Calculated properties

Formula & Space group & System & Theory & Remark & Result \\
\hline
Zr2TiC3 (zirconium titanium carbide) & I4/mmm, no. 139 & - & HISS & - & density of states within about 0.2 eV of the Fermi energy 0.069 states/eV per atom \\
Cu-In compound Cu5In & C2/m, no. 12 & biaxial ε_∥ = +1.5%, (001) plane & HSE06 & - & density of states within about 0.2 eV of the Fermi energy 0.244 states/eV per atom; strain energy per atom 3.586 meV/atom; ⟨σ_∥⟩ (tension positive) 2.753 GPa \\
ordered Ga1.5Al0.5NAs & P3m1, no. 156 & - & LDA & - & density of states within about 0.2 eV of the Fermi energy 0.119 states/eV per atom \\
Sr2SnPbSi (strontium tin lead silicide) & Pm, no. 6 & biaxial ε_∥ = -2.4%, (010) plane & PBEsol & without LO-TO splitting & ω_max(Γ) 297 cm-1 \\